Calculated properties

r²SCAN ΔSCF on r²SCAN+rVV10 geometries run on amorphous SiO₂ surface with OH at an areal density of 4.1 nm⁻², C atom (in C3H8HfN; bonded to 3 H and N) of the adsorbed product of the step O-H* + (O)2Hf(NEtMe)2* → (O)3Hf(NEtMe)* + HNEtMe (earlier: Hf(NEtMe)4 binds at O-H and loses NEtMe as HNEtMe, then the grafted group loses NEtMe as HNEtMe to another O-H), 0.69 nm⁻² coverage (remark: not checked against measurements; one small patch, and a learned potential made the glass; the surface is metastable, as it has a lower form; the product may have lower forms) finished: core-level C 1s binding-energy shift relative to C bonded to 3 H and N in gaseous Hf(NEtMe)4, a mean over 4 such atoms = 0.53 eV, initial-state part of the C 1s shift relative to C bonded to 3 H and N in gaseous Hf(NEtMe)4, a mean over 4 such atoms = 0.81 eV, final-state part of the C 1s binding-energy shift vs. the mean of 4 C atoms bonded to 3 H and N in gas-phase Hf(NEtMe)4 = -0.28 eV
HSE06 ΔSCF on r²SCAN+rVV10 geometries run on hydroxylated m-HfO₂(1̄11) with terminal and bridging OH coverages of 2.3 and 2.3 nm⁻², C atom (bonded to 3 H, N and Hf) of intact adsorbed Hf(NEtMe)4, 0.76 nm⁻² coverage (remark: not checked against measurements) finished: core-level C 1s binding-energy shift relative to C bonded to 3 H and N in gaseous Hf(NEtMe)4, a mean over 4 such atoms = -0.80 eV
HSE06 ΔSCF on r²SCAN+rVV10 geometries run on clean (101̄0) surface of wurtzite ZnO, C atom (in C5HF6O2; bonded to O and 2 C; one of 2 alike) of reacted hexafluoroacetylacetone (enol) (split into C5HF6O2 (on Zn) and H (on O)), 0.75 nm⁻² coverage (remark: not checked against measurements; other products may be lower; less sure, as electrons probably drifted into a level that the hole pulls down) finished: core-level C 1s binding-energy shift (relative to C bonded to O and 2 C in gaseous Hhfac, a mean over 2 such atoms) = -1.82 eV
PBEsol ΔSCF on r²SCAN+rVV10 geometries run on amorphous Al₂O₃ surface with OH at an areal density of 7.2 nm⁻², C atom (bonded to 2 H and 2 C; C-C 1.53 to 1.54 Å) of intact adsorbed BuPO3H2, 0.45 nm⁻² coverage (remark: not checked against measurements; one small patch, and a learned potential made the glass; the surface is metastable, as it has a lower form) finished: core-level C 1s binding-energy shift (relative to C bonded to 2 H and 2 C in gaseous BuPO3H2, 1.52 and 1.53 Å from its heavy neighbours) = -0.27 eV
PBEsol ΔSCF on r²SCAN+rVV10 geometries run on clean (0001) surface of β-Si₃N₄, C atom (bonded to H and 2 C, and to Si of the surface) of intact adsorbed RuCp2, 0.67 nm⁻² coverage (remark: not checked against measurements; the surface is metastable, as it has a lower form; partly dissociated, with a bond stretched by over 18%) finished: core-level C 1s binding-energy shift (relative to C bonded to H, 2 C and Ru in gaseous RuCp2) = -0.49 eV
r²SCAN ΔSCF on r²SCAN+rVV10 geometries run on bare Ru(0001), C atom (bonded to 2 H, C and Si) of intact adsorbed Si(nPr)(OMe)3, coverage 0.63 per nm² (remark: not checked against measurements) finished: core-level C 1s binding-energy shift (relative to C bonded to 2 H, C and Si in gaseous Si(nPr)(OMe)3, after adding the adsorbate-free surface's work function) = -0.42 eV, initial-state part of the C 1s shift (relative to C bonded to 2 H, C and Si in gaseous Si(nPr)(OMe)3, after adding the adsorbate-free surface's work function) = 1.71 eV, final-state (screening) part of the C 1s shift (relative to C bonded to 2 H, C and Si in gaseous Si(nPr)(OMe)3, after adding the adsorbate-free surface's work function) = -2.13 eV